We ran PBEsol ΔSCF on r2SCAN+rVV10 geometries on a surface Ge atom (bonded to 3 Ge, and to N of the adsorbate; 0.5 Å below the adsorbate-free surface's top heavy atom) beside the adsorbed product of the step ZrCp(NMe2)3 → Zr(C5H5)(NMe2)2* + NMe2* on bare Ge(100), with buckled dimers (p(2×2)) (coverage 0.78 per nm²) (remark: its lab check passed, but had no case like this; a 3p hole stands in for the 3d one; the product may have lower forms) and found that its EB(Ge 3d5/2) (adsorbate-free surface E_vac = 0, calibrated to one experimental line) is 34.11 eV and its ΔEB(Ge 3d5/2) relative to the substrate line is 0.29 eV.